r²SCAN run on Mg5Y(101) slab (P4/mmm, #123), 16.7 Å thick finished: vacuum work function = 3.61 eV